Computed values

Within PET-OMat-S (machine-learned potential), Y₄Co₂Pd (C2/m, #12) is found to have a V/N of 22 Å³/atom.

N substituting for O (site 3 of 6) in CsAuI4O12 (C2) (8.33% N) was studied in HSE, where its a-axis length equals 14.12 angstrom, its length of lattice vector b equals 6.052 angstrom, its unit-cell edge length c equals 8.432 angstrom, its average distance from the dopant site to its 2 nearest neighbors equals 1.989 angstrom and its relative change in volume per atom equals 2.278 %.

Ru-site Ti (TiRu) in ruthenium diboride (Pmmn, #59) (substitution level 1/8) was studied in LDA, where its average DOS within approximately ±0.4 eV of the Fermi level equals 0.245 states/eV per atom.

The (10-10) surface of Y4Ag2ZnAl (R-3m) (7.3 Å film) was studied in rev-vdW-DF2, where its average DOS within approximately ±0.2 eV of the Fermi level equals 1.065 states/eV per atom.